Compound & Method & Remark & E$_{HO}$ − E$_{VBM}$(bulk) [eV] & Lowest unoccupied level relative to the bulk conduction band minimum [eV] \\
\hline
symmetric Σ17 (530) tilt boundary about [001] in diamond-structured Ge & r2SCAN & from thin grains and few k-points, so it can be tenths of an eV off & -0.10 & -0.23 \\